First-principles data

NaLaO2 [I41/amd], (110) surface, 10.2 Å film; HSEsol; ionization energy 4.51 eV
α-lithium gallium oxide [R-3m, rhombohedral]; MACE-MPA-0 (machine-learned potential); Hill-averaged shear modulus GH 79.72 GPa; VRH-averaged elastic modulus E 197.3 GPa; second-order elastic constant C11 306.9 GPa; second-order elastic constant C12 97.50 GPa; second-order elastic constant C13 36.24 GPa; second-order elastic constant C33 209.6 GPa
TiZr3Se8 [Pmm2, orthorhombic], 2D form, 2 layers thick; HSE03 (remark: doubtful); ionization energy 6.13 eV
(001)-oriented AlSc2N3 surface [C2/m, monoclinic], 17.7-Å-thick slab; LAK; calculated direct band gap 1.484 eV